Formula  Symmetry  Case  Theory  Minimum In/Ni site-exchange energy [eV]
In2NiCa  Cmcm, no. 63  elements: In and Ni  DFT (r2SCAN)  1.44